{"compound": "hexagonal Cu3Sc2InO6", "space_group": "P6_3/mcm, No. 193", "method": "r2SCAN+U", "bulk modulus [GPa]": 143}